Task: estimate the r2SCAN+rVV10 with HSE06 band edges result for the interface between Na(110) and 4H-structured SiC(10−10).
Answer: electron injection barrier 1.64 eV

Task: estimate the r2SCAN with HSE06 band edges result for a VNi2/β-Ga2O3(100) Schottky contact (remark: this method failed its lab check).
Answer: electron injection barrier 0.31 eV and hole injection barrier 3.88 eV

Q: What does r2SCAN+rVV10 with HSE06 band edges give for Cu2ZnSiTe4(103) (I-42m) with a Ti2AlC(0001) (P6_3/mmc) overlayer (remark: this method failed a lab check: a barrier's change between two metals on one substrate)?
A: The electron injection barrier is 0.27 eV and the hole injection barrier is 0.60 eV.

Q: What does r2SCAN+rVV10 with HSE06 band edges give for Fm-3m LuS(100) on P2/c Lu2WO6(100) (remark: this method failed a lab check: a barrier's change between two metals on one substrate)?
A: The electron injection barrier is 0.42 eV and the hole injection barrier is 4.32 eV.

Q: What does r2SCAN+rVV10 with HSE06 band edges give for the interface between Mo(110) and SrHfO3(001)?
A: The electron injection barrier is 1.42 eV.

Task: estimate the r2SCAN+rVV10 with HSE06 band edges result for Pnma Ir2Si(001) on I-42d AgGaS2(110) (remark: this method failed a lab check: a barrier's change between two metals on one substrate).
Answer: electron injection barrier 0.91 eV and hole injection barrier 1.36 eV

Task: estimate the r2SCAN+rVV10 with HSE06 band edges result for Sn(100) on InTaO4(010) (wolframite structure).
Answer: electron injection barrier 1.66 eV

Q: What does r2SCAN+rVV10 with HSE06 band edges give for GeTe(100) (Fm-3m) with a Fe3O4(100) (Fd-3m) overlayer (remark: this method failed a lab check: a barrier's change between two metals on one substrate)?
A: The electron injection barrier is 0.17 eV and the hole injection barrier is 0.11 eV.